Computed values

[r2SCAN+rVV10] polar orthorhombic (Pca21) HfO2 with Ce on 3.12% of the cation sites, stress-free, one quasi-random Hf31CeO64 cell (remark: not checked against measurements): theoretical band gap Eg (counting any defect levels) = 2.43 eV
[r2SCAN+SOC + Boltzmann transport with a constant relaxation time] Au1 Bi1 Li2 [F-43m], geometry optimized at the r²SCAN level (remark: the same calculation in r2SCAN missed its lab check on Hall coefficients for a constant mean free path; the lattice has imaginary phonons at 295 K in one or more functionals): 295 K ordinary Hall coeff. (low field, − for electrons, + for holes) = -42.8 ×10⁻¹⁰ m³/C
[DFT (r2SCAN)] tetragonal (P42/nmc) HfO2 with Ce on 6.25% of the cation sites, clamped to the polar phase's (001) plane at 0% biaxial strain, in its own lowest orientation, one quasi-random Hf30Ce2O64 cell (remark: the same calculation in r2SCAN+rVV10 missed its lab check; the tetragonal cell is distorted, and is tetragonal only on average; functionals disagree widely): tr(ε^S)/3 (static, relative) = 28.2, clamped out-of-plane static dielectric constant with the c axis lying in the film plane = 35.2, lowest principal static κ at fixed strain = 18.1, intermediate principal value of the clamped static dielectric tensor = 31.0, largest eigenvalue of the static dielectric tensor at fixed strain = 35.3
[HSE06 ΔSCF on r2SCAN geometries] amorphous InZnO_x (In/Zn = 1/3), Zn atom (neighbours O at 1.79, 1.92 and 1.98 Å; nearest metal Zn at 2.58 Å; 2.53 Å from the defect) at an O vacancy (charge +2; the missing O was bonded to 4 Zn; nearest metals Zn at 2.4 Å, Zn at 2.5 Å, Zn at 2.5 Å, Zn at 2.6 Å and Zn at 2.8 Å) (remark: not checked against measurements; a learned potential made the glass; without the cell's charged background, about 0.2 eV higher per unit of positive charge): Zn 2p chemical shift in binding energy, referenced to the average of all Zn sites in the defect-free film = 0.57 eV
[rev-vdW-DF2] Ti(C6H6)2 on Si-precovered (17.6 nm⁻²), Si-terminated C54-TiSi2(111), periodic surface cell of 1.82 square nanometres (remark: the layer is metastable): closest Ti(ads)–Si(surf) contact = 2.78 Å, longest Ti-C bond length in the adsorbate = 2.38 Å, d_max(C-C) within the adsorbate = 1.43 Å
[RPBE//r2SCAN+rVV10] fluorinated monoclinic HfO2(-111) surface at a F coverage of 18.3 nm⁻², reaction Hf(acac)2* + F* + Hacac(g) → Hf(acac)3* + HF(g) at a top Hf atom (originally bonded to already come out onto the surface, 6.3 Å from its site, and has 6 F), rebuilt surface, 1.31 nm² simulation cell (remark: not checked against measurements; crowded by its periodic images; the surface has many rebuilt forms, and lower ones may exist; the surface is metastable, as it has a lower form): ΔE_rxn for the ligand-uptake step = 0.99 eV
[rev-vdW-DF2//r2SCAN+rVV10] Si0.5Ge0.5(100)-(2×1) surface, each dimer atom capped by one Cl, etch step (*Ge)(*Si)SiCl2 → the surface without it + SiCl2(g) (SiCl2 leaving; once the site has reacted with 1 HCl), in-plane supercell area: 1.22 nm2 (remark: r2SCAN+rVV10 missed its lab check on barriers; a lower path may exist; includes the strain of a crowded layer; one random arrangement of the alloy; the saddle may be that of another motion): activation energy = 1.72 eV, overall barrier height with desorption, max(Ej − Ei) for state j after state i = 2.28 eV
[r2SCAN+rVV10] monoclinic (P21/c) ZrO2 with V on 12.5% of the cation sites and N on 6.25% of the anion sites, stress-free, one quasi-random Zr28V4O60N4 cell: crystal density = 5.611 g cm⁻³, effective phonon frequency of the polar modes = 346 cm-1
[DFT (PBEsol)] AlN, layered hexagonal, buckling suppressed by constraint, B dopant on 8.33% of cation sites, film constrained in plane to the (0001) net of the wurtzite phase, equibiaxial strain 0%, alloy modeled by one Al44B4N48 SQS (remark: not checked against measurements): a-axis lattice constant = 3.069 Å, unit-cell dimension along the c axis = 4.562 Å
[hybrid DFT (HSE06)] magnesium oxide, Cu at the Mg position (CuMg), lowest formation energy configuration for each q (remark: the supercell may bias an open shell's anisotropy; not checked against measurements): formation enthalpy change ΔHf of the defect (q = +1, EF = E_VBM) at -1.5% hydrostatic volumetric strain = -20 meV, formation enthalpy change ΔHf of the defect (q = +1, EF = E_VBM) at +1.5% hydrostatic volumetric strain = 20 meV, strain-induced change in formation energy of the defect in charge state +1 with the Fermi level at the valence band maximum, most favourable orientation, (001) biaxial strain of -2% = 13 meV, strain-induced change in formation energy of the defect in charge state +1 with the Fermi level at the valence band maximum, most favourable orientation, (001) biaxial strain of +2% = 62 meV, strain-induced shift in formation energy for the lowest-energy defect orientation, uniaxial stress along [110], -1% strain, q = +1, EF = E_VBM = 23 meV, strain-induced shift in formation energy for the lowest-energy defect orientation, uniaxial stress along [110], +1% strain, q = +1, EF = E_VBM = 53 meV
[DFT (r2SCAN)] amorphous In-Ga-Zn oxide (In:Ga:Zn = 1:2:1), Ga atom (bonded to 4 O; 3.97 Å from the defect) at an O vacancy holding one H (charge -1; as H on metal; the missing O was bonded to 3 In and 1 Ga; nearest metals Ga at 2.3 Å, In at 2.3 Å, In at 2.4 Å, In at 2.5 Å and Zn at 3.1 Å) (remark: such values missed their lab check; a learned potential made the glass; it may ionize in a larger cell; metals trap two of the electrons, and in HSE06 such forms are almost never as stable as charge +1; includes a lasting rearrangement of the glass; the sign means little, as η is near 1): NQCC C_Q for Ga-71 = 12.8 MHz, quadrupolar asymmetry = 0.98
[DD-RSH-CAM] wurtzite CdS [P63mc], P on Cd's site (remark: this charge state isn't settled): nearest-neighbour P–S distance, charge state +3 = 2.07 Å, P displacement from the ideal lattice site, charge state +3 = 0.01 Å, nearest-neighbour P–S distance, charge state +1 = 2.15 Å, P displacement from the ideal lattice site, charge state +1 = 0.09 Å
[r2SCAN+rVV10] clean (0001) surface of ruthenium, (tert-butylimido)tris(dimethylamido)tantalum adsorbed on a full inhibitor layer of (dimethylamino)trimethylsilane (bound by SiMe3(NMe2) → SiC5H14N* + ½ H2; 1.9 per nm²), 1.57 nm² periodic slab model (remark: not checked against measurements): non-dissociative adsorption energy (negative if bound) = -0.33 eV
[harmonic transition-state theory on rev-vdW-DF2] *SiCl2F2 → *SiCl2F + *F on CoSi2(111) (Si-terminated) (remark: this method missed its lab check on barriers): log10(k1/s⁻¹), forward step, T = 200 °C = 0.7, log10(k1/s⁻¹), forward step, T = 300 °C = 2.7, log10(k1/s⁻¹), forward step, T = 400 °C = 4.1, log10 of the site-normalized backward rate constant in s⁻¹ at unit coverages, 300 °C = -1.5, log10 of the reactive uptake coefficient per gas-surface collision at T = 300 °C = -11.0
[r2SCAN+rVV10//rev-vdW-DF2] CHOH adsorbed on the (110) face of molybdenum already covered with 2.3 cyclopentadienyl ligands per square nanometer, periodic surface cell of 1.75 square nanometres (remark: the same calculation in rev-vdW-DF2 missed its lab check on clean surfaces): reaction energy to form it from the gases CH4, H2O and H2 = 1.00 eV
[r2SCAN+rVV10] anatase TiO2 supercell of 16 formula units with 1 Ti replaced by Pb and 1 O vacancy, min-energy config. found, stress = 0, SG Pm (remark: not checked against measurements): shortest crystallographic axis length = 3.774 Å, intermediate unit-cell length = 3.786 Å, maximum lattice parameter = 9.640 Å, V/f.u. = 34.43 Å3, largest deviation of an atom from its ideal position = 0.98 Å
[DD-RSH-CAM] rhombohedral Bi2Te3 [R-3m], interstitial H: nearest-neighbour H–Te distance, charge state +1 = 1.93 Å, nearest-neighbour H–Bi distance, charge state -1 = 1.82 Å
[DFT (r2SCAN)] titanium carbide [Fm-3m]: cell parameter a = 4.328 Å, ΔEf (against diamond) = -1.04 eV atom⁻¹ [expt.: a = 4.32 Å]
[LAK on r2SCAN geometries] amorphous In-Zn oxide (In:Zn = 1:1), In atom (bonded to 5 O; to 6 O without the defect; 2.31 Å from the defect) at an O vacancy holding one H (charge -1; as H on metal; the missing O was bonded to 3 In and 1 Zn; nearest metals In at 1.7 Å, In at 2.3 Å, In at 2.5 Å, In at 2.5 Å and Zn at 3.5 Å) (remark: such values missed their lab check, which had only other elements; a learned potential made the glass; it may ionize in a larger cell; metals trap two of the electrons, and in HSE06 such forms are almost never as stable as charge +1): ¹¹⁵In quadrupole coupling C_Q (eQV_zz/h) = 254 MHz
[ωB97M-V//ωB97X-D3(BJ)] the gas-phase dissociative ionization e⁻ + HfCp(NH2)2 → HfCp(NH2)⁺ + NH2 + 2 e⁻ (remark: not checked against measurements): thermochemical onset at 0 K = 10.36 eV
[CCSD(T)//ωB97X-D3(BJ)] reaction SiOCl2(g) → SiOCl(g) + Cl(g) (remark: not checked against measurements): bond dissociation energy D_0 = 4.31 eV
[r2SCAN-D4/SMD//B3LYP-D4] Si(OH)3(CH2CH3) + HF → CH3(CH3) + SiF(OH)3 (in water), 1 molar in pure water, molecules treated as undissociated, explicit solvent omitted (remark: checked against only a few measurements; the continuum hydrates HF too weakly): ΔG_rxn at 25 °C = -147.9 kJ mol⁻¹
[ωB97M-V/SMD//B3LYP-D4] aqueous cleavage of the Si-O bond of Si(CH3)-O at a corner of the cage Si4O6, whose other corners bear H (a cluster model of a low-k organosilicate) by OH⁻, associative pathway, 3 additional explicit waters, etchant concentration 1 mol/L (remark: this method missed its lab check): maximum Gibbs energy rise from the reactants or any minimum to a later transition state at 25 °C = 51.5 kJ mol⁻¹, log10 of the pseudo-first-order Eyring rate constant per bond in s⁻¹ at 25 °C and 1 mol/L etchant = 3.8, log10 k_Eyring (second order, per bond, k in L mol⁻¹ s⁻¹, dilute limit, 25 °C) = 3.8
[scalar-relativistic r2SCAN] isolated B⁰–P⁰ atom pair, spin-polarized (unrestricted), lowest state found: Nα − Nβ at R = 1.4 Å = 0.00, Nα − Nβ at R = 1.5 Å = 2
[B3LYP-D4/C-PCM with no outer waters] [Pt(NH3)2(H2O)2]2+ (solvent: water), square-planar geometry, singlet state: internuclear distance between the most positively charged H and the O bonded to it = 0.975 Å, E_ZPE = 343.3 kJ mol⁻¹, Pt coordination number = 4
[harmonic transition-state theory on optB88-vdW//rev-vdW-DF2] CCN(ads) → CN(ads) + C(ads) on Ir(211) (remark: the same calculation in rev-vdW-DF2 missed its lab check on barriers): log10(k1/s⁻¹), forward step, T = 200 °C = 2.8, log10(k1/s⁻¹), forward step, T = 300 °C = 4.6, log10(k1/s⁻¹), forward step, T = 400 °C = 5.9, log10 of the site-normalized backward rate constant in s⁻¹ at unit coverages, 300 °C = 0.6
[HSE06-D3//r2SCAN+rVV10] Ta(NMe2)5 adsorbed on fluorinated α-Al2O3(0001), with 15.3 bridging F per nm², non-dissociative adsorption, θ = 0.73 nm⁻² (remark: not checked against measurements): Ead (negative values indicate attraction to the surface) = -0.80 eV
[RPBE//r2SCAN+rVV10] initially bare AlN(10-10), after adsorbing 2.2 Cl per nm², reaction HCl(g) → Cl(surface) + 1/2 H2(g), 0.93 nm² cell (remark: not checked against measurements): average reaction energy from zero to this coverage = -0.49 eV
[LAK on r2SCAN geometries] amorphous In-Ga-Zn oxide (In:Ga:Zn = 1:3:6), O atom (bonded to 1 Ga and 3 Zn at 1.92 to 2.09 Å), defect-free, quenched sample 2 (remark: such values missed their lab check; a learned potential made the glass): ¹⁷O C_Q = -1.76 MHz
[transition-state theory on HSE06-D3(BJ)//r2SCAN+rVV10] amorphous WO3 with an OH density of 4.1 nm⁻², as a model of native W oxide, MoOCl4 adsorbed, surface cell area 1.46 nm², p = 10 Pa (remark: not checked against measurements; one patch of a glass that a learned potential made): base-10 logarithm of the equilibrium fractional coverage of the intact adsorbate at 250 °C, without reactions = -3.1
[HSE06 on r2SCAN geometries] Ia-3 In2O3 with 9.5×10²⁰ Tl atoms/cm³ occupying 3.12% of the In positions, periodic neutral impurity centers of point group 2, first coordination shell of 6 O, pristine r2SCAN lattice vectors, non-SOC calculation (remark: this method missed its lab check; another form is close in energy, and other methods may prefer it; other states lie between the host-like edges): theoretical ΔEg on doping (host-like band edges) = -0.078 eV
[r2SCAN+rVV10] Gd–Ti co-doped polar o-phase ZrO2 (Pca2_1) with Gd on 6.25% and Ti on 3.12% of cation sites, compensated by vacancies on 1.56% of O sites, stress-free, one Zr29Gd2TiO63 SQS, most favourable unconstrained ferroelectric reversal path identified in a cell of 32 f.u. (remark: 4f levels left out): cell volume per cation at the saddle point = 34.27 Å3, theoretical band gap Eg (at the transition state) = 3.32 eV